Calculated properties

According to r2SCANh, Pb4MgTe2SSe2 (I4mm) has a calculated bandgap of 1.04 eV.

At the DFT (LDA) level, TiVO3 (P21/m) shows a calculated bandgap of 0.00 eV.

According to PBE0@PBE, the ordered Hf0.5Zr0.5O2(010) surface (Pc) (5.0 Å thick film) has a calculated bandgap of 5.94 eV.

At the HSEsol level, the NbMo(100) surface (P4/nmm) (4.5 Å thick film) shows a calculated bandgap of 0.00 eV.

According to GAM, Ni2AgAl3 (P3m1) has a calculated bandgap of 0.00 eV.

According to DFT-PBEsol, the ScHfAg4(110) surface (P4/mmm) (9.9 Å thick film) has a calculated bandgap of 0.00 eV.

At the HISS level, the Cr2TaNbC4(11-20) surface (R-3m) (4.6 Å thick film) shows a calculated bandgap of 0.00 eV.

At the DFT-HSE06 level, the LaC8(10-11) surface (P6/mmm) (9.5 Å thick film) shows a calculated bandgap of 0.00 eV.

At the MGGAC level, the Sc3SnO(100) surface (P4/mbm) (12.3 Å thick film) shows a calculated bandgap of 0.00 eV.

At the r2SCAN+SOC level, ZrSe2I2 (C2/m) shows a calculated bandgap of 1.34 eV.

According to HISS, CsFeI2Br (C2/m) (remark: doubtful: it relaxed to a cell whose proportions differ from the given one's by over 8%) has a calculated bandgap of 4.29 eV.

At the DFT-PBEsol level, Mn6Fe2Co3Ge (Amm2) shows a calculated bandgap of 0.00 eV.

According to DFT-HSE06, Mg4ScSe5 (I4/mmm) has a calculated bandgap of 0.00 eV.

At the DFT-HSE06 level, the CuGeAsSe(11-20) surface (R3m) (7.9 Å thick film) shows a calculated bandgap of 0.91 eV.

According to N12-SX, the Cs2SiH2F4(010) surface (C2/m) (5.9 Å thick film) has a calculated bandgap of 5.06 eV.

According to DFT-PBEsol, the Y5Sn3(101) surface (I4/mcm) (10.8 Å thick film) has a calculated bandgap of 0.00 eV.

At the DFT-r2SCAN level, the PdNiGeSi(010) surface (Pmc21) (17.8 Å thick film) shows a calculated bandgap of 0.00 eV.

According to DFT (LDA), the (11-20) surface of InAl3BAs5 (R3m) (3.9 Å film) has a calculated bandgap of 1.47 eV.

According to HISS, the Pb7S5Se2(110) surface (P-1) (8.2 Å thick film) has a calculated bandgap of 1.88 eV.

At the DFT-HSE06 level, the PtPd5GeSi2(010) surface (Amm2) (22.3 Å thick film) shows a calculated bandgap of 0.00 eV.

According to DFT-PBEsol, BaZnSn (P63/mmc) has a calculated bandgap of 0.00 eV.

At the DFT (LDA) level, a 2D sheet of HfTiS2Se2 (Pm) (1-layer-thick film) (remark: doubtful: the gap is so narrow that the bands may be crossed or inverted) shows a calculated bandgap of 0.06 eV.

According to DFT-r2SCAN, MgMn2Zn3Se6 (P-62m) has a calculated bandgap of 0.00 eV.

According to AM05, Hf4NbMoC6 (Amm2) has a calculated bandgap of 0.00 eV.